Calculated properties

(010)-oriented IrPdSi2 surface (P2_1/m), film thickness 5.3 Å; LDA; density of states within about 0.2 eV of the Fermi level: 0.376 states/eV per atom
(110)-oriented Ir3Ga2Al surface (P4/mmm), film thickness 8.5 Å; PBEsol; surface energy: 1.65 J/m2